Calculations on the first transition state for cleavage of the Si–Ge bond in the SiGe cluster model Si(OH)F2-GeH3 by OH⁻ in aqueous solution (3 further explicit waters, etchant at 1 mol/L, associative path; at this point: Si-O forms and 2 H transfers) with ωB97M-V/SMD//B3LYP-D4 yield a Wiberg bond order between the central Si and the leaving Ge of 0.90, an IAO net charge q(Si) of the central atom of 1.63 e, a partial charge on the leaving germanium from intrinsic atomic orbital analysis of 0.14 e and a Wiberg bond index of the forming Si–O bond of 0.21. With ωB97M-V/SMD//B3LYP-D4, we obtain for the second transition state in the aqueous cleavage of the Si-Ge bond of SiH2(GeH3)-GeH3 (a cluster model of SiGe) by HF (2 further explicit waters, etchant at 1 mol/L, associative path; at this point: Si-Ge breaks and H transfer) a Wiberg bond order between the central Si and the leaving Ge of 0.49, an IAO net charge q(Si) of the central atom of 0.76 e and a partial charge on the leaving germanium from intrinsic atomic orbital analysis of -0.20 e. With ωB97M-V/SMD//B3LYP-D4, we obtain for the transition state in the aqueous oxidation of the Si-Ge bond of Si(GeH3)3-GeH3 (a cluster model of SiGe) by H2O2 with HCl (3 further explicit waters, etchant at 1 mol/L, its parts already together, one-step oxidation; at this point: Si-O forms, Ge-O forms, Si-Ge breaks, O-O breaks and 2 H transfers) (remark: probably too high, as this functional overestimates saddles with a long O-O bond) a Wiberg bond order between the central Si and the leaving Ge of 0.77, an IAO net charge q(Si) of the central atom of 0.07 e, a partial charge on the leaving germanium from intrinsic atomic orbital analysis of 0.35 e and a Wiberg bond index of the forming Si–O bond of 0.20. With ωB97M-V/SMD//B3LYP-D4, we obtain for the second reaction intermediate of aqueous-phase cleavage of SiH2(GeH3)-GeH3, a SiGe cluster model, at the Si-Ge bond by HF accompanied by H3O⁺ (3 further explicit waters, etchant at 1 mol/L, its parts already together, associative path; at this point: with the bond broken and a new group on the center) a Wiberg bond order between the central Si and the leaving Ge of 0.08, an IAO net charge q(Si) of the central atom of 0.85 e, a partial charge on the leaving germanium from intrinsic atomic orbital analysis of -0.27 e and a Si-F Wiberg bond order (new bond) of 0.52. Calculations on the third transition state in the aqueous oxidation of the Si-Ge bond of SiH(OH)2-GeH3 (a cluster model of SiGe) by H2O2 with HF (3 further explicit waters, etchant at 1 mol/L, its parts already together, multistep oxidation; at this point: Ge-O forms, Si-Ge breaks, O-O breaks and H transfer) with ωB97M-V/SMD//B3LYP-D4 yield a Wiberg bond order between the central Si and the leaving Ge of 0.65, an IAO net charge q(Si) of the central atom of 1.38 e and a partial charge on the leaving germanium from intrinsic atomic orbital analysis of 0.12 e. Calculations on the second transition state in the aqueous cleavage of the Si-Ge bond of Si(GeH3)(OH)F-GeH3 (a cluster model of SiGe) by F⁻ (3 further explicit waters, etchant at 1 mol/L, associative path; at this point: Si-Ge breaks) with ωB97M-V/SMD//B3LYP-D4 yield a Wiberg bond order between the central Si and the leaving Ge of 0.20, an IAO net charge q(Si) of the central atom of 1.58 e and a partial charge on the leaving germanium from intrinsic atomic orbital analysis of -0.33 e. With ωB97M-V/SMD//B3LYP-D4, we obtain for the first transition state in the aqueous cleavage of the Si-Ge bond of SiF3-Ge(GeH3)3 (a cluster model of SiGe) by HF (3 further explicit waters, etchant at 1 mol/L, associative path; at this point: Si-F forms and H transfer) a Wiberg bond order between the central Si and the leaving Ge of 0.92, an IAO net charge q(Si) of the central atom of 1.69 e, a partial charge on the leaving germanium from intrinsic atomic orbital analysis of -0.20 e and a Wiberg bond index of the forming Si–F bond of 0.15. Calculations on the first intermediate in the aqueous cleavage of the Si-Ge bond of Si(GeH3)(OH)F-GeH3 (a cluster model of SiGe) by water (3 further explicit waters, in pure water, associative path; at this point: adduct) with ωB97M-V/SMD//B3LYP-D4 yield a Wiberg bond order between the central Si and the leaving Ge of 0.88, an IAO net charge q(Si) of the central atom of 1.23 e and a partial charge on the leaving germanium from intrinsic atomic orbital analysis of 0.14 e. With ωB97M-V/SMD//B3LYP-D4, we obtain for the first transition state in the aqueous cleavage of the Si-Ge bond of SiH2(GeH3)-GeH3 (a cluster model of SiGe) by HF2⁻ (4 further explicit waters, etchant at 1 mol/L, associative path; at this point: Si-F forms and 2 H transfers) a Wiberg bond order between the central Si and the leaving Ge of 0.87, an IAO net charge q(Si) of the central atom of 0.47 e, a partial charge on the leaving germanium from intrinsic atomic orbital analysis of 0.09 e and a Wiberg bond index of the forming Si–F bond of 0.17.